Calculated properties

When a free-standing 1.24 nm thick (100) film of Nb3Al (triniobium aluminide) (space group Pm-3n, No. 223) (9 atomic layers, both faces Al/Nb-terminated) is calculated with r2SCAN (remark: this method missed its lab check on elements' work functions; magnetic here, unlike the bulk, perhaps spuriously), the electron work function is 4.20 eV.

We ran r2SCAN on a free-standing 0.64 nm thick (100) film of W2N (ditungsten nitride) (space group I41/amd, No. 141) (3 atomic layers) (remark: this method missed its lab check on elements' work functions) and found that its electron work function is 4.01 eV.

When a free-standing 0.73 nm thick (001) film of HfSi2 (space group Cmcm) (4 atomic layers) is calculated with r2SCAN (remark: this method missed its lab check on elements' work functions), the electron work function is 4.41 eV.

We ran rev-vdW-DF2 on an adlayer of RhCp on Rh(100) (1.82 nm² cell) (remark: lies above a mixture of thinner and denser layers in rev-vdW-DF2) and found that its work function of the adsorbate-covered surface at 2.2 per nm² is 3.92 eV and its adsorbate Bader charge, averaged over the adlayer, at 2.2 adsorbates/nm² is 0.05 e.

We ran r2SCAN on a free-standing 1.28 nm thick (100) film of NiSi (space group Pnma) (20 atomic layers, both faces Si-terminated and cut 0.87 Å above the next Ni layer, with 5.4 F atoms/nm² adsorbed in an ordered layer on the top face) (remark: this method missed its lab check on elements' work functions) and found that its work function Φ averaged over both faces is 5.44 eV.

When CH3O adsorbed on Ir(100) (1.19 nm² cell) is calculated with rev-vdW-DF2 (remark: at best metastable in rev-vdW-DF2; a forced packing, past saturation), the work function of the adsorbate-covered surface at 11.8 per nm² is 3.49 eV and the adsorbate Bader charge, averaged over the adlayer, at 11.8 adsorbates/nm² is -0.42 e.

We ran rev-vdW-DF2//r2SCAN+rVV10 on N adsorbed on clean Nb(110), coverage 3.3 nm⁻² (0.92 nm² cell) (remark: r2SCAN+rVV10 missed its lab check on level shifts) and found that its E_vac − EF is 4.48 eV and its work function change relative to the unmodified surface is -0.24 eV.

When a free-standing 1.17 nm diameter [100] nanowire of AlOs (space group Pm-3m, No. 221) (24 atoms per repeat, as Al12Os12) is calculated with PBEsol on rescaled r2SCAN geometries (remark: this method missed its lab check on elements' work functions), the electron work function is 4.85 eV.

When a free-standing 0.64 nm thick (110) film of AuAl2 (purple gold) (space group Fm-3m, No. 225) (3 atomic layers) is calculated with PBEsol on rescaled r2SCAN geometries (remark: this method missed its lab check on elements' work functions), the electron work function is 4.61 eV.

When an adlayer of dmap on Al-terminated NiAl(100) (1.0 nm² cell, dmap: 1-dimethylamino-2-propoxide) is calculated with rev-vdW-DF2, the work function of the adsorbate-covered surface at 1.0 per nm² is 2.85 eV, the adsorbate Bader charge, averaged over the adlayer, at 1.0 adsorbates/nm² is -1.10 e, the work function of the adsorbate-covered surface at 2.0 per nm² is 2.06 eV, the adsorbate Bader charge, averaged over the adlayer, at 2.0 adsorbates/nm² is -1.14 e, the work function of the adsorbate-covered surface at 3.0 per nm² is 2.33 eV and the adsorbate Bader charge, averaged over the adlayer, at 3.0 adsorbates/nm² is -1.01 e.

We ran rev-vdW-DF2 on an adlayer of CH on Al-terminated D023-ZrAl3(110) (1.47 nm² cell) (remark: the surface itself rearranges) and found that its work function of the adsorbate-covered surface at 10.2 per nm² is 4.28 eV and its adsorbate Bader charge, averaged over the adlayer, at 10.2 adsorbates/nm² is -1.99 e.

When I adsorbed on clean Ru(10-10), coverage 13.1 nm⁻² (0.92 nm² cell) is calculated with rev-vdW-DF2//r2SCAN+rVV10 (remark: a rebuilt layer, which a real surface needn't reach; its electronic state is in doubt; r2SCAN+rVV10 missed its lab check on level shifts; r2SCAN+rVV10's magnetism here may be an artefact), the E_vac − EF is 5.76 eV and the work function change relative to the unmodified surface is 0.75 eV.

We ran r2SCAN on a free-standing 1.86 nm thick (0001) film of Ti (titanium) (space group P63/mmc, No. 194) (8 atomic layers) (remark: this method missed its lab check on elements' work functions; magnetic here, unlike the bulk, perhaps spuriously) and found that its electron work function is 4.00 eV.

We ran rev-vdW-DF2//r2SCAN+rVV10 on H adsorbed on clean Mo(100), coverage 10.1 nm⁻² (0.79 nm² cell) (remark: r2SCAN+rVV10 missed its lab check on level shifts; r2SCAN+rVV10's magnetism here may be an artefact) and found that its E_vac − EF is 5.02 eV and its work function change relative to the unmodified surface is 0.66 eV.

We ran RPBE on rescaled r2SCAN geometries on a free-standing 2.06 nm thick (0001) film of Al3Pd2 (space group P-3m1, No. 164) (20 atomic layers, both faces Al-terminated and cut 1.02 Å above the next Pd layer) (remark: this method missed its lab check on elements' work functions) and found that its electron work function is 4.21 eV.

When a free-standing 0.64 nm diameter [001] nanowire of AlCu3 (space group Pmmn, No. 59) (with the a axis shorter than b, 12 atoms per repeat, as Al3Cu9) is calculated with r2SCAN (remark: this method missed its lab check on elements' work functions; partly reconstructed from the ideal cut), the electron work function is 4.09 eV.

We ran r2SCAN on a free-standing 1.13 nm thick (11-20) film of MoP (molybdenum phosphide) (space group P-6m2, No. 187) (7 atomic layers, with 5.6 F atoms/nm² adsorbed in an ordered layer on the top face) (remark: this method missed its lab check on elements' work functions; magnetic here, unlike the bulk, perhaps spuriously) and found that its work function Φ averaged over both faces is 5.33 eV.

When an adlayer of Me-amd on Al/Cu-terminated θ-CuAl2(101) (1.88 nm² cell, Me-amd: N,N'-dimethylacetamidinate) is calculated with rev-vdW-DF2 (remark: the surface itself rearranges), the work function of the adsorbate-covered surface at 1.6 per nm² is 2.87 eV, the adsorbate Bader charge, averaged over the adlayer, at 1.6 adsorbates/nm² is -0.98 e, the work function of the adsorbate-covered surface at 3.7 per nm² is 2.09 eV, the adsorbate Bader charge, averaged over the adlayer, at 3.7 adsorbates/nm² is -0.79 e, the work function of the adsorbate-covered surface at 4.3 per nm² is 1.95 eV and the adsorbate Bader charge, averaged over the adlayer, at 4.3 adsorbates/nm² is -0.79 e.

We ran RPBE on rescaled r2SCAN geometries on a free-standing 1.29 nm diameter [100] nanowire of Al3Ti (titanium trialuminide) (space group I4/mmm, No. 139) (D022 structure, 32 atoms per repeat, as Al24Ti8) (remark: this method missed its lab check on elements' work functions) and found that its electron work function is 3.86 eV.

We ran RPBE on rescaled PBEsol geometries on a free-standing 2.98 nm thick (10-10) film of Co (cobalt) (space group P63/mmc, No. 194) (28 atomic layers, both faces Co-terminated and cut 0.71 Å above the next layer) (remark: this method missed its lab check on elements' work functions) and found that its electron work function is 4.51 eV.

When CH3C* on Al/Ru-terminated RuAl(110) (1.01 nm² cell) is calculated with rev-vdW-DF2 (remark: a forced packing, past saturation), the work function of the adsorbate-covered surface at 11.8 per nm² is 3.15 eV and the adsorbate Bader charge, averaged over the adlayer, at 11.8 adsorbates/nm² is -0.81 e.

When a free-standing 0.83 nm thick (110) film of OsSi (osmium monosilicide) (space group Pm-3m, No. 221) (4 atomic layers) is calculated with PBEsol on rescaled r2SCAN geometries (remark: this method missed its lab check on elements' work functions), the electron work function is 5.11 eV.

We ran r2SCAN+rVV10 on one In atom on free-standing pristine graphene, at 2% biaxial tension (where it lands, in a periodic sheet of 72 atoms) and found that its work function of the atom-bearing side is 3.28 eV.

When a free-standing 0.4 nm thick (001) film of Pt2Si (diplatinum silicide) (space group I4/mmm, No. 139) (3 atomic layers, both faces Si-terminated) is calculated with r2SCAN (remark: this method missed its lab check on elements' work functions), the electron work function is 5.21 eV.